First-principles data

Within PBEsol on r²SCAN+rVV10 geometries, TiO2:Sn (rutile, 2 Sn_Ti in 8 f.u.) (single SQS, zero stress, space group P1, ideal rutile axes with a ≤ b) (remark: this method missed its lab check) is found to have an ion-clamped dielectric constant in the a direction of 6.37, a high-frequency dielectric constant along b of 6.35 and a clamped-ion dielectric constant in the c direction of 7.41.
rutile-structured TiO2 ((101) film strained 50% of the way to the lattice of SnO2, space group P1, the ideal rutile cell's axes) was studied in PBEsol (remark: the same calculation in PBEsol on the r2SCAN+rVV10 structure missed its lab check), where its ion-clamped dielectric constant in the a direction equals 6.73, its high-frequency dielectric constant along b equals 6.74 and its clamped-ion dielectric constant in the c direction equals 8.54.